First-principles data

[BEEF-vdW] SrCa2Mg2Ga2 (11-20) in R-3m, 12.1 Å slab: WF = 3.5 eV
[LDA] VPdS2 (11-20) in P-6m2, 7.7 Å slab: WF = 4.8 eV
[r²SCAN] HfNbCSn, (10-10) thin film, thickness ~8 Å, Pb replacing the outermost Sn atoms: WF = 3.7 eV
[r2SCAN+SOC] Cu2I3 (010) in Cc, 6.1 Å slab: WF = 5.9 eV
[v2-sregTM] Mg2Sc2Zr (101) in I4/mmm, 9.5 Å slab: WF = 3.5 eV
[r²SCAN] Ti2MnTe6, Cl substituting for Te (next to 2 Mn and 1 Ti) in a sheet, 1 in 18: WF = 5.1 eV
[HSE] BaSbAs (010) in P2_1/m, 10.7 Å slab: WF = 3.3 eV
[HSEsol] Ru2Co3Al5 (110) in P4/mmm, 8.2 Å slab: WF = 4.8 eV
[HSE] Au3Ag4 (001) in C2/m, 12.5 Å slab: WF = 4.4 eV
[BLYP] CdSn3Se4 (110) in P4/mmm, 8.8 Å slab (remark: doubtful): WF = 3.7 eV
[r²SCAN] UPtAl (10-10) in P-62m, 17.8 Å slab: WF = 3.1 eV
[r2SCAN+rVV10] SnSi4C3Ge2 in Imm2, 2D sheet, 1L (remark: doubtful): WF = 5.1 eV
[r²SCAN] ScHfAg (001) in Pnma, 12.1 Å slab: WF = 3.8 eV
[HSE12s] Zr2Co2Al (100) in Immm, 4.0 Å slab (remark: doubtful): WF = 4.1 eV
[r²SCAN] Nb4V2Mo3 in P-3m1, (10-10) surface, 15.5 Å film: WF = 3.9 eV
[HISS] CrPdP (10-10) in P-62m, 10.9 Å slab: WF = 4.5 eV